Simulation summary

Formula	System	Theory	Remark	⁶⁷Zn C_Q [MHz]
amorphous In-Ga-Zn-O (In:Ga:Zn = 1:1:4)	Zn atom (bonded to 4 O; to 5 O without the defect; 2.56 Å from the defect) at an O vacancy holding one H (charge -1; as H on metal; the missing O was bonded to 1 Ga and 3 Zn; nearest metals Ga at 1.7 Å, Zn at 2.0 Å, Zn at 2.5 Å, Zn at 2.6 Å and Zn at 3.3 Å)	LAK on r2SCAN geometries	such values missed their lab check; a learned potential made the glass; it may ionize in a larger cell; metals trap two of the electrons, and in HSE06 such forms are almost never as stable as charge +1; includes a lasting rearrangement of the glass	28.4